Computed values

At the HSE level, Zn4P2BrCl [I-4] shows an E_f of -0.6 eV/atom. According to HSE, Ag2ZnSiTe4 [I-42m] has a computed maximum gap around the Fermi energy of 0.988 eV and a computed gap between the highest occupied and lowest unoccupied levels of 0.988 eV. According to r²SCAN, the (11-20) facet of BaSrPt [P3m1] (6.6 Å film) has a surface energy of 0.6 J m⁻². At the HSE12 level, the (1 1 0) facet of TiCoAl [Cmcm] (10.9 Å film) shows a computed electronic band gap of 0.0 eV.